First-principles data

| compound | system | method | remark | result |
|---|---|---|---|---|
| SiO<sub>2</sub> on the basal planes of 4H-SiC | C atom (bonded to 4 Si at 1.77 to 1.87 Å; 2.8 Å from the defect's centre; 1.6 Å into the 4H-SiC from the interface at the Si face (0001) of 4H-SiC) at interstitial H (charge +1; 1.1 Å into the amorphous SiO2 from the interface at the Si face (0001) of 4H-SiC) in a stack | PBEsol ΔSCF on HSE06 geometries | atoms' shifts narrowly missed their lab check; one small model of the interface | core-level C 1s binding-energy shift (relative to the mean line inside the 4H-SiC without the defect) 0.21 eV; initial-state part of the C 1s shift (relative to the mean line inside the 4H-SiC without the defect) 0.14 eV; final-state (screening) part of the C 1s shift (relative to the mean line inside the 4H-SiC without the defect) 0.07 eV |
| amorphous In-Zn-O with In:Zn = 1:2 | Zn atom (with a share of the trapped electrons; neighbours O at 1.93 and 2.00 Å; nearest metal Zn at 2.55 Å; 1.6 Å from the defect) at an O vacancy holding one H (charge -1; as H on metal; the missing O was bonded to 4 Zn; nearest metals Zn at 1.6 Å, Zn at 1.6 Å, Zn at 1.8 Å, Zn at 2.1 Å and Zn at 3.3 Å) | LAK on r2SCAN geometries | such values missed their lab check; a learned potential made the glass; it may ionize in a larger cell; metals trap two of the electrons, and in HSE06 such forms are almost never as stable as charge +1 | quadrupole coupling C_Q of ⁶⁷Zn 38.0 MHz; field-gradient asymmetry η 0.34 |